{"compound": "orthorhombic Y2Ni4In3", "space_group": "Cmce, No. 64", "method": "r²SCAN", "ε_2 at 0.5 eV excluding the intraband (Drude) term": 85, "ε_2 at 0.75 eV excluding the intraband (Drude) term": 43, "ε_2 at 1 eV excluding the intraband (Drude) term": 27, "ε_2 at 1.25 eV excluding the intraband (Drude) term": 26, "ε_2 at 1.5 eV excluding the intraband (Drude) term": 23, "ε_2 at 2 eV excluding the intraband (Drude) term": 15}
{"compound": "tetragonal ZrNiCu", "space_group": "I4mm, No. 107", "method": "r²SCAN", "ε_2 at 0.5 eV excluding the intraband (Drude) term": 1.1, "ε_2 at 0.75 eV excluding the intraband (Drude) term": 16, "ε_2 at 1 eV excluding the intraband (Drude) term": 21, "ε_2 at 1.25 eV excluding the intraband (Drude) term": 12, "ε_2 at 1.5 eV excluding the intraband (Drude) term": 9.6, "ε_2 at 2 eV excluding the intraband (Drude) term": 24}
{"compound": "orthorhombic RuCuZnAl", "space_group": "Pmmm, No. 47", "method": "r²SCAN", "ε_2 at 0.5 eV excluding the intraband (Drude) term": 23, "ε_2 at 0.75 eV excluding the intraband (Drude) term": 23, "ε_2 at 1 eV excluding the intraband (Drude) term": 23, "ε_2 at 1.25 eV excluding the intraband (Drude) term": 23, "ε_2 at 1.5 eV excluding the intraband (Drude) term": 16, "ε_2 at 2 eV excluding the intraband (Drude) term": 11}
{"compound": "hexagonal HoAuIn", "space_group": "P-62m, No. 189", "method": "r²SCAN", "ε_2 at 0.5 eV excluding the intraband (Drude) term": 11, "ε_2 at 0.75 eV excluding the intraband (Drude) term": 9.1, "ε_2 at 1 eV excluding the intraband (Drude) term": 30, "ε_2 at 1.25 eV excluding the intraband (Drude) term": 44, "ε_2 at 1.5 eV excluding the intraband (Drude) term": 38, "ε_2 at 2 eV excluding the intraband (Drude) term": 20}
{"compound": "tetragonal V2Rh3In", "space_group": "P4/mmm, No. 123", "method": "r²SCAN", "ε_2 at 0.5 eV excluding the intraband (Drude) term": 92, "ε_2 at 0.75 eV excluding the intraband (Drude) term": 63, "ε_2 at 1 eV excluding the intraband (Drude) term": 46, "ε_2 at 1.25 eV excluding the intraband (Drude) term": 40, "ε_2 at 1.5 eV excluding the intraband (Drude) term": 37, "ε_2 at 2 eV excluding the intraband (Drude) term": 30}
{"compound": "monoclinic BaAg2Bi2", "space_group": "P2_1/m, No. 11", "method": "r2SCAN+rVV10", "ε_2 at 3 eV excluding the intraband (Drude) term": 15, "ε_2 at 5 eV excluding the intraband (Drude) term": 6.3}
{"compound": "tetragonal ZrFeAs", "space_group": "I4/mmm, No. 139", "method": "r²SCAN", "ε_2 at 0.5 eV excluding the intraband (Drude) term": 49, "ε_2 at 0.75 eV excluding the intraband (Drude) term": 32, "ε_2 at 1 eV excluding the intraband (Drude) term": 25, "ε_2 at 1.25 eV excluding the intraband (Drude) term": 24, "ε_2 at 1.5 eV excluding the intraband (Drude) term": 24, "ε_2 at 2 eV excluding the intraband (Drude) term": 22}
{"compound": "cubic As", "space_group": "Pm-3m, No. 221", "method": "r²SCAN", "ε_2 at 3 eV excluding the intraband (Drude) term": 2.9, "ε_2 at 5 eV excluding the intraband (Drude) term": 0.47}